Simulation summary

Task: estimate the HSE result for RbK3Te4 (Pmm2).
Answer: calculated minimum vertical gap between the valence and conduction bands 1.65 eV

Q: What does HSE give for Cu3Ga2IrO6 (C2/m)?
A: The calculated minimum vertical gap between the valence and conduction bands is 2.51 eV.

Q: What does HSE give for rock-salt CaSe (Fm-3m)?
A: The calculated minimum vertical gap between the valence and conduction bands is 4.01 eV.
When CaSe (Fm-3m) is measured, the smallest direct gap is 4.9 eV (NaCl structure, 2 K, at X).

Q: What does HSE give for orthorhombic KBiO₃ (No. 63)?
A: The calculated minimum vertical gap between the valence and conduction bands is 2.73 eV, the calculated fundamental gap including spin–orbit effects is 2.75 eV, the volumetric mass density is 5.60 g/cc and the energy above the convex hull of competing phases is 54 meV per atom.
As measured, KBiO3 (phase not stated) has a band gap of 2.04 eV.

Q: What does HSE give for triclinic CaTe₂O₂F₁₀ (No. 2)?
A: The calculated minimum vertical gap between the valence and conduction bands is 5.07 eV and the calculated fundamental gap including spin–orbit effects is 5.07 eV.

Task: estimate the r²SCAN result for orthorhombic Ag₂UO₄ (No. 64).
Answer: calculated minimum vertical gap between the valence and conduction bands 1.62 eV

Task: estimate the r²SCAN+rVV10 result for BAsO3 (P-3).
Answer: calculated minimum vertical gap between the valence and conduction bands 4.61 eV

Task: estimate the HSE result for Rh2O3 (Ia-3).
Answer: calculated minimum vertical gap between the valence and conduction bands 2.02 eV
In the lab, Rh2O3 (III, Pbca) shows a band gap of 1.2 eV.

Q: What does HSE give for tetragonal SrMgBe₄N₄ (No. 124)?
A: The calculated minimum vertical gap between the valence and conduction bands is 3.71 eV and the volumetric mass density is 2.74 g/cc.

Q: What does HSE give for tetragonal Lu₆Mg₅Ge₅O₂₄ (No. 122)?
A: The calculated minimum vertical gap between the valence and conduction bands is 5.06 eV.

Q: What does HSE give for monoclinic Cs₂Cu₂TiGeO₆ (No. 8)?
A: The calculated minimum vertical gap between the valence and conduction bands is 3.55 eV and the calculated fundamental gap including spin–orbit effects is 3.50 eV.

Task: estimate the HSE result for BaSrLaInO5 (Pnma).
Answer: calculated minimum vertical gap between the valence and conduction bands 4.03 eV